(0001) surface of β-Si3N4 with 6.0 OH and 6.0 NH groups per square nanometre, MoCl5 adsorbed, 1.50 nm² supercell, gas pressure 10 Pa by transition-state theory on rev-vdW-DF2//r²SCAN+rVV10 (remark: not checked against measurements; includes a surface proton's move; the slab has a lower form) => log10 θ_eq of the intact molecule at 250 °C, neglecting reactions -1.7